Simulation summary

- InAl3P4 in P-43m, Na on In's site, an ordered alloy: HSE distance between Na and its nearest neighbor P in the +1 charge state 2.70 angstrom, off-center displacement of Na (charge state +1) 0.09 angstrom, distance between Na and its nearest neighbor P in the 0 charge state 2.62 angstrom, off-center displacement of Na (charge state 0) 0.21 angstrom, distance between Na and its nearest neighbor P in the -1 charge state 2.61 angstrom, off-center displacement of Na (charge state -1) 0.15 angstrom